DFT results

At the r2SCAN meta-GGA level, Hf₅CuPb₃ (112̄0) [P6₃/mcm] shows an E_vac − EF of 4.21 eV.